Computed values

Within DD-RSH-CAM, Mg on B's site in Al7BN8 (Cm) (an ordered alloy) is found to have a distance from the Mg atom to its nearest neighbour, N (charge +1) of 1.99 Å and a displacement of the Mg atom from the lattice site (charge +1) of 0.24 Å.